Calculations on N substituting for C in rock-salt TiC (Fm-3m) (1 in 16) with r2SCAN yield a substitutional energy of -2.31 eV.

Calculations on NbMoS2Se2 (P-6m2) with TPSS yield a D(E) averaged from about 0.4 eV below to about 0.4 eV above EF of 0.494 states/eV per atom.

With PET-MAD-S 1.6 (machine-learned potential), we obtain for the Li2SnN2 (11-20) surface (P-3m1) (8.1 Å film) a surface formation energy of 1.57 J/m^2.

With PBEsol, we obtain for the zinc silicon phosphide (11-20) surface (R3m) (3.8 Å film) a surface formation energy of 0.58 J/m^2.

Calculations on TiSn2SiO8 (P3m1) with PBE (remark: doubtful: it includes the strain energy of another functional's geometry) yield a formation enthalpy of -2.06 eV atom⁻¹.

Calculations on Li4MgZnSiGeO8 (Pm) with vdW-DF yield an electron band mass of 0.46 m₀.

With revPBE, we obtain for the CsCl-type RuTi (110) surface (8.7 Å film) a D(E) averaged from about 0.2 eV below to about 0.2 eV above EF of 0.735 states/eV per atom.

With PBE+D3, we obtain for the (11-20) surface of LiCaAlF6 (P312) (10.0 Å film) (remark: doubtful: it includes the strain energy of another functional's geometry) a surface formation energy of 0.91 J/m^2.

With TPSS, we obtain for Ge substituting for N (next to 3 Sc and 3 Y) in YSc2N3 (P-3m1) (1 in 12) a D(E) averaged from about 0.4 eV below to about 0.4 eV above EF of 0.179 states/eV per atom.

When Ti (P63/mmc) is measured, the mean surface energy is 1.7 J/m². With PBE, we obtain for the fcc titanium (110) surface (8.6 Å film) (remark: doubtful: it includes the strain energy of another functional's geometry) a surface formation energy of 1.87 J/m^2.

Calculations on the iron diantimonide (001) surface (Pnnm) (7.8 Å film) with PW91 (remark: doubtful) yield a D(E) averaged from about 0.2 eV below to about 0.2 eV above EF of 0.865 states/eV per atom.

Calculations on the ordered W0.6Mo0.4 (010) surface (Fmmm) (4.4 Å film) with LDA yield a WF of 4.57 eV.

Calculations on silver(II) oxide (P4_2/mmc) with PBEsol yield a D(E) averaged from about 0.2 eV below to about 0.2 eV above EF of 0.439 states/eV per atom and a Fermi velocity averaged over the Fermi surface of 3.613 10⁵ m/s.

With MACE-MPA-0 (machine-learned potential), we obtain for TiHfCN (R-3m) a formation enthalpy of -1.37 eV atom⁻¹.

With SCAN, we obtain for Ba2MnMoO6 (Fm-3m) (remark: doubtful: the moment doesn't fit the electron count, so bands are partly filled on this k-mesh) a calculated width of the largest electronic gap close to EF of 0.615 eV and a calculated energy of the lowest unoccupied state relative to the highest occupied state of 0.000 eV.

With PBE, we obtain for Ga substituting for Ge in WMoGeSi3 (P4mm) (1 in 4) a substitutional energy of -0.11 eV.

With PBE, we obtain for the Cd2HgZn2S5 (11-20) surface (R3m) (4.1 Å film) an IP of 5.98 eV.

Calculations on a V_P× center (next to 3 Ca and 6 Li) in LiCaP (P31m) (27-atom cell) with TPSS yield a total spin magnetic moment of the cell of 1 μB and a maximum spin magnetic moment on a single atom of 0.040 μB.

With PBE, we obtain for an In_Si center in ordered Ge0.75Si0.25 (Pmn2_1) (1 in 8) (remark: doubtful: it includes the strain energy of another functional's geometry) a substitutional energy of 0.70 eV.

Calculations on the calcium cyanamide (11-20) surface (R-3m) (7.4 Å film) with HSE06@PBE yield a calculated E_gap of 4.06 eV.

With PBE, we obtain for a (110) film of TiAl (about 8 Å thick ({100} on the underlying cubic axes), with Pt for the outermost Al) a D(E) averaged from about 0.2 eV below to about 0.2 eV above EF of 1.127 states/eV per atom, a near-EF spin polarization of -3.16 % and a maximum spin magnetic moment on a single atom of 0.696 μB.

Calculations on a Mo_Ru× center in MoRu (P-6m2) (36-atom cell) with PBE yield a D(E) averaged from about 0.4 eV below to about 0.4 eV above EF of 1.017 states/eV per atom.

Calculations on a neutral Ag vacancy (next to 8 Ag and 4 Sb) in Ag9InSnSb (P4mm) (24-atom cell) with PBE yield a D(E) averaged from about 0.4 eV below to about 0.4 eV above EF of 0.364 states/eV per atom.

Calculations on an Al_Cd center in Ti2CdPb (Pmmm) (1 in 8) with PBE yield an a of 3.074 Å, a b of 4.232 Å, a cell length c of 6.071 Å, a mean dopant-site bond length (CN = 12) of 2.975 Å and a relative change in volume per atom of -0.654 %.

With r2SCAN+rVV10, we obtain for Mg2AlIn (P2/m) a D(E) averaged from about 0.4 eV below to about 0.4 eV above EF of 0.381 states/eV per atom.

Measurements on Ga0.5In0.5As (alloy, F-43m) find a band gap of 0.72 eV (polycrystal, 300 K, direct, n = 5e16 to 2.5e18 cm-3, photoconductivity). Calculations on a neutral In vacancy (site 1 of 2) in InGaAs2 (P-4m2) (24-atom cell) with r2SCAN yield a calculated width of the largest electronic gap close to EF of 0.292 eV and a calculated energy of the lowest unoccupied state relative to the highest occupied state of 0.000 eV.

With HSEsol, we obtain for a Sb_Cd center in ordered Cd0.5Zn0.5S (P3m1) (25% Sb) a calculated energy of the lowest unoccupied state relative to the highest occupied state of 0.000 eV.

With r2SCAN+D3(BJ), we obtain for a Ca_Sc center in Y3ScCu4 (Im-3m) (1 in 4) a D(E) averaged from about 0.4 eV below to about 0.4 eV above EF of 0.637 states/eV per atom.

Calculations on a Sb_Zr center in HfTiZr2O8 (C222) (1 in 6) with PBEsol yield a substitutional energy of 7.27 eV.

Calculations on Bi3Sb (Cm) with PBE yield a volume of 35.6 Å³/atom.

With PBE+D3(BJ), we obtain for a P_S center (next to 3 W) in WMoS2Te2 (P3m1) (12.5% P) a calculated energy of the lowest unoccupied state relative to the highest occupied state of 0.000 eV.

Calculations on In3P2As (Pm) with PET-OMat-S (machine-learned potential) yield a modulus of rigidity (Hill average) of 29.34 GPa and a polycrystalline Young's modulus (Hill) of 74.52 GPa.